DFT results

tetragonal Ba<sub>2</sub>Ca<sub>8</sub>CdZn (space group I4/mmm, no. 139)
functional: HSE12s
calculated band gap: 0.00 eV

NbWVO9 (space group P3m1)
functional: PET-OMat-S (machine-learned potential)
volume: 14.5 Å³ per atom

orthorhombic Al<sub>2</sub>LuN<sub>3</sub> (space group Imm2, no. 44)
functional: HSE06
lowest optical phonon at the zone centre (negative if imaginary): 161.6 cm⁻¹

orthorhombic Li<sub>3</sub>Na<sub>3</sub>Po<sub>2</sub>Te (space group Imm2, no. 44)
functional: r2SCAN
formation energy: -1.01 eV per atom

Ba2SrH3O3Br3 (space group R3), +2% uniaxial strain along [11-20], other dimensions held
functional: r2SCAN
lowest optical phonon at the zone centre (negative if imaginary): 42.08 cm⁻¹
mean electronic relative permittivity: 2.999
long-wavelength refractive index (mean over directions): 1.732

monoclinic B<sub>3</sub>InP<sub>4</sub> (space group Cm, no. 8)
functional: MACE-MPA-0 (machine-learned potential)
shear modulus (Hill average): 52.64 GPa
Young's modulus (Hill average): 137.6 GPa
Poisson's ratio (Hill average): 0.307
Vickers hardness (empirical estimate): 7.948 GPa
longitudinal speed of sound in a polycrystal: 6.966 km/s
transverse speed of sound in a polycrystal: 3.678 km/s

tetragonal CdSe<sub>2</sub>Zn (space group I-42d, no. 122)
functional: PBEsol
remark: without LO-TO splitting
highest zone-center phonon: 217 cm⁻¹

rhombohedral Mg<sub>2</sub>Pb<sub>3</sub> (space group R-3m, no. 166)
functional: r2SCAN
volume: 27.4 Å³ per atom

K2CaMg2Te4 (space group C2/m)
functional: LDA
calculated smallest direct gap: 1.849 eV

monoclinic CuInSr (space group C2/m, no. 12)
functional: PET-OMat-S (machine-learned potential)
remark: without LO-TO splitting
highest zone-center phonon: 152 cm⁻¹

orthorhombic Ge<sub>2</sub>Hf (space group Cmcm, no. 63), -4.5% biaxial strain in the (010) plane, other dimensions held
functional: MACE-MPA-0 (machine-learned potential)
energy relative to the unstrained cell: 87.83 meV/atom
mean in-plane stress, positive in tension: -20.50 GPa

monoclinic Al<sub>2</sub>GaInP<sub>4</sub> (space group Cm, no. 8)
functional: WC
volume: 21.8 Å³ per atom

cubic AlCu<sub>4</sub>Ti (space group F-43m, no. 216)
functional: rev-vdW-DF2
density of states within about 0.2 eV of the Fermi level: 0.968 states/eV per atom

rhombohedral K<sub>4</sub>Sb<sub>2</sub>Zn (space group R-3m, no. 166), +1% biaxial strain in the (10-10) plane
functional: DD-RSH-CAM
calculated smallest direct gap: 1.957 eV

tetragonal HgTe<sub>5</sub>Zn<sub>4</sub> (space group I-4m2, no. 119), +1.2% shear strain between [100] and [001]
functional: HSE06
calculated smallest direct gap: 1.530 eV
energy relative to the unstrained cell: 0.401 meV/atom
shear stress: 0.355 GPa

tetragonal B<sub>2</sub>Ru<sub>2</sub>Tb (space group I4/mmm, no. 139), -0.5% uniaxial strain along [110]
functional: PET-OMat-S (machine-learned potential)
volume: 14.8 Å³ per atom

cubic AlLiPdZr (space group F-43m, no. 216)
functional: PBEsol+DMFT
largest lasting moment of a d shell in the paramagnet: 0.014 μB
largest instantaneous moment of a d shell: 0.826 μB

Mn2FeNi (space group Pmm2), at 4 GPa
functional: PBEsol
volume: 10.0 Å³ per atom

MgCdSeTe (space group R3m)
functional: r2SCAN
remark: without LO-TO splitting
highest zone-center phonon: 241 cm⁻¹

rhombohedral AlBBa<sub>2</sub>MgO<sub>6</sub> (space group R3m, no. 160)
functional: r²SCAN+D4
hole mass (harmonic mean over directions): 1.295 m_e
highest zone-centre vibration of the computed cell: 1163 cm⁻¹

tetragonal CuHf<sub>2</sub>W (space group P4/mmm, no. 123)
functional: PBEsol
lowest optical phonon at the zone centre (negative if imaginary): 95.93 cm⁻¹

orthorhombic Hf<sub>2</sub>N<sub>2</sub>S (space group Immm, no. 71), -1.2% uniaxial strain along [010]
functional: sX-LDA
calculated smallest direct gap: 2.723 eV

trigonal C<sub>6</sub>Si<sub>5</sub>Ti (space group P3m1, no. 156)
functional: r²SCAN+D3(BJ)-ATM
electron effective mass: 1.20 electron masses

trigonal BrCoO<sub>6</sub>Sr (space group P312, no. 149), +0.5% uniaxial strain along [0001]
functional: r2SCAN
calculated smallest direct gap: 1.502 eV